DFT results

[GGA-PBE] GeSb2Se4, sheet (remark: doubtful): EA = 4.74 eV
[revTPSS] arsenic, sheet, uniaxial ΔL/L_0 = +3% along the in-plane direction orthogonal to a shortest lattice vector: calculated direct gap E_g,dir = 0.971 eV